{"formula": "ceria (CeO2)", "case": "substitutional copper impurity at the cerium site", "xc": "DFT (r2SCAN)", "remark": "the spin is unsure; this charge state isn't settled", "local moment on the Cu atom (charge +5, in its PAW sphere) [μB]": 0.00, "local moment on the Cu atom (charge +2, in its PAW sphere) [μB]": 0.00}